First-principles data

Within r2SCAN+rVV10, a Cl atom (bonded to 3 Ru of the surface) of reacted SOCl2 (split into OS (on Ru) and 2 × Cl (on Ru)) on Ru(0001) surface with a 1/4 ML p(2×2) oxygen adlayer in hcp hollow sites (coverage 0.99 per nm²) (remark: other products may be lower) is found to have a smallest r(Cl–Ru) to a substrate atom of 2.45 angstrom, a d_max(Cl–Ru_surf) of 2.51 angstrom and a height relative to the topmost heavy atom of the surface before adsorption of 0.8 angstrom.